According to r²SCAN, Co3 N3 Ti4 Y2 [C2/c, monoclinic] has a states at the Fermi level of 0.65 per eV per atom.

At the r²SCAN level, Au2 Ca8 Pt3 [Cmmm, orthorhombic] shows a states at the Fermi level of 0.39 per eV per atom.

At the r²SCAN level, Pt3 Sr7 [Pnma, orthorhombic] shows a states at the Fermi level of 0.48 per eV per atom.

According to r²SCAN, Gd1 Pt2 [Fd-3m, cubic] has a states at the Fermi level of 0.48 per eV per atom.